First-principles data

Crystal, Theory, Remark, Minimum energy thermochemically required for the reaction at 0 K [eV]
the gas-phase ion-pair formation e⁻ + GeF3(NH2) → GeF2(NH2)⁺ + F⁻ + e⁻, ωB97M-V//ωB97X-D3(BJ), not checked against measurements, 10.46